Li8PbO6 (octalithium plumbate) (R-3), +1.6% uniaxial strain along [0001]
functional: WC
electron effective mass: 0.61 m₀

HfAl2BaO6 (P4/mmm)
functional: r²SCAN+rVV10
electron effective mass: 0.57 m₀